First-principles data

Crystal, Symmetry, Method, Result
C8H20ClCrNO3, C2, r2SCAN+rVV10, electron DOS effective mass 16 m0; effective density of states in the conduction band at 300 K 1.7e+21 cm⁻³; energy separation to the next conduction band 0.00 eV; DOS effective mass m*_DOS (holes) 27 m0; effective DOS N_v (T = 300 K) 3.5e+21 cm⁻³; energy separation between the two highest valence bands 0.00 eV
L21 Co2TaGa, -, r2SCAN meta-GGA, orbital-resolved DOS at E_F for Co 3d (eV⁻¹ per Co atom) 0.15; orbital-resolved DOS at E_F for Ta 5d (eV⁻¹ per Ta atom) 0.29; orbital-resolved DOS at E_F for Ga 4s (eV⁻¹ per Ga atom) 0.005; orbital-resolved DOS at E_F for Ga 4p (eV⁻¹ per Ga atom) 0.091
ZrSn2Cl8, C2/m, r2SCAN+rVV10, E_f -1.61 eV atom⁻¹
LuPu2O4, Fd-3m, r2SCAN+U, orbital-resolved DOS at E_F for Lu 5d (eV⁻¹ per Lu atom) 0.004; orbital-resolved DOS at E_F for Lu 4f (eV⁻¹ per Lu atom) 0.00; orbital-resolved DOS at E_F for Pu 6d (eV⁻¹ per Pu atom) 0.021; orbital-resolved DOS at E_F for Pu 5f (eV⁻¹ per Pu atom) 0.16; orbital-resolved DOS at E_F for O 2p (eV⁻¹ per O atom) 0.001
ZrTaFe, Imma, r2SCAN meta-GGA, mean atoms-in-molecules (AIM) basin volume for Zr 15.3 Å3; mean atoms-in-molecules (AIM) basin volume for Ta 19.9 Å3; mean atoms-in-molecules (AIM) basin volume for Fe 16.9 Å3
Hf3Co2Zn, P4/mmm, r2SCAN meta-GGA, mean atoms-in-molecules (AIM) basin volume for Hf 14.9 Å3; mean atoms-in-molecules (AIM) basin volume for Co 18.0 Å3; mean atoms-in-molecules (AIM) basin volume for Zn 18.5 Å3
FeNi2Ga3, P4/mmm, r2SCAN meta-GGA, E_f -0.24 eV atom⁻¹
La2NiPd, P2_1/m, r2SCAN meta-GGA, Pd quadrupolar coupling constant C_Q (absolute value) 99.3 MHz; highest-frequency Pd NQR line 27.0 MHz